First-principles data

Task: estimate the r2SCAN result for Sc$_6$Mn$_5$Al$_7$ [P6$_3$/mcm].
Answer: shortest Mn–Mn distance 2.60 Å, NN Mn–Al separation 2.62 Å and NN Sc–Al separation 3.05 Å

Q: What does r2SCAN give for AgScF$_4$ [P2$_1$/c]?
A: The NN Sc–F separation is 1.97 Å and the NN Ag–F separation is 2.30 Å.

Q: What does r2SCAN+U give for Cu2VO3(PO4) [Cm]?
A: The NN P–O separation is 1.52 Å, the NN V–O separation is 1.67 Å and the NN Cu–O separation is 1.89 Å.

Task: estimate the r2SCAN result for K2Al2As2O7 [P-3m1].
Answer: NN Al–O separation 1.69 Å, NN As–O separation 1.78 Å and NN K–O separation 2.89 Å

Q: What does r2SCAN give for La$_2$Sc$_3$Rh$_2$ [C2/m]?
A: The NN Sc–Rh separation is 2.64 Å and the NN La–Rh separation is 2.97 Å.

Q: What does r2SCAN give for Zr$_6$FePt$_2$ [Amm2]?
A: The NN Zr–Fe separation is 2.50 Å and the NN Zr–Pt separation is 2.80 Å.

Task: estimate the r2SCAN result for NaTiSe$_2$ [R-3m].
Answer: NN Ti–Se separation 2.63 Å and NN Na–Se separation 2.94 Å

Q: What does r2SCAN give for zeta-V$_4$C$_3$?
A: The NN V–C separation is 1.99 Å.

Task: estimate the r2SCAN+rVV10 result for TiP2S6 [R3].
Answer: NN P–S separation 2.03 Å and NN Ti–S separation 2.45 Å

Q: What does r2SCAN+rVV10 give for CeSc$_2$I$_6$ [C2/m]?
A: The NN Sc–I separation is 2.90 Å and the NN Ce–I separation is 3.21 Å.

Task: estimate the r2SCAN result for Fe$_3$Pt$_2$ [Fdd2].
Answer: NN Fe–Pt separation 2.57 Å

Q: What does r2SCAN+rVV10 give for RbPa$_2$SbS$_8$ [Cm]?
A: The shortest S–S distance is 2.20 Å, the NN Sb–S separation is 2.43 Å, the NN Pa–S separation is 2.64 Å and the NN Rb–S separation is 3.25 Å.

Q: What does r2SCAN give for Mg$_2$Pt$_2$Ga$_3$ [C2/m]?
A: The NN Pt–Ga separation is 2.53 Å and the NN Mg–Pt separation is 2.73 Å.

Q: What does r2SCAN+U give for Na$_3$PuBr$_7$ [Cm]?
A: The NN Pu–Br separation is 2.74 Å and the NN Na–Br separation is 2.76 Å.

Q: What does r2SCAN give for Tl$_2$Ti$_4$O$_9$ [C2/m]?
A: The NN Ti–O separation is 1.72 Å and the NN Tl–O separation is 2.71 Å.

Task: estimate the r2SCAN result for Ba$_3$Ga$_2$HfO$_8$ [P-3m1].
Answer: NN Ga–O separation 1.77 Å, NN Hf–O separation 2.08 Å and NN Ba–O separation 2.40 Å

Task: estimate the r2SCAN+rVV10 result for RbTlSiSe$_2$S [C2/m].
Answer: NN Si–S separation 2.19 Å, NN Si–Se separation 2.22 Å, NN Tl–Se separation 3.03 Å and NN Rb–Se separation 3.45 Å

Q: What does r2SCAN give for Ca$_2$Ni$_4$ZnSn$_3$ [P-4m2]?
A: The NN Ni–Sn separation is 2.49 Å, the NN Ni–Zn separation is 2.49 Å and the NN Ca–Ni separation is 3.29 Å.

Task: estimate the r2SCAN result for ZrIrSi$_2$ [Cmcm].
Answer: NN Ir–Si separation 2.34 Å and NN Zr–Si separation 2.83 Å

Task: estimate the r2SCAN result for NbRuCuSn [F-43m].
Answer: NN Nb–Cu separation 2.74 Å and NN Ru–Sn separation 2.74 Å

Task: estimate the r2SCAN result for Mg14AlSb [Amm2].
Answer: NN Mg–Al separation 3.10 Å, shortest Mg–Mg distance 3.12 Å and NN Mg–Sb separation 3.13 Å

Task: estimate the r2SCAN result for Sr2NiIn2 [C2/m].
Answer: NN Ni–In separation 2.61 Å and NN Sr–Ni separation 3.30 Å

Q: What does r2SCAN give for MoGaAl4 [P6322]?
A: The NN Ga–Al separation is 2.72 Å, the NN Mo–Al separation is 2.72 Å and the shortest Al–Al distance is 2.74 Å.

Q: What does r2SCAN+rVV10 give for NH$_4$BAsO$_4$F [Cc]?
A: The NN N–H separation is 1.02 Å, the NN B–F separation is 1.40 Å, the NN B–O separation is 1.46 Å and the NN As–O separation is 1.65 Å.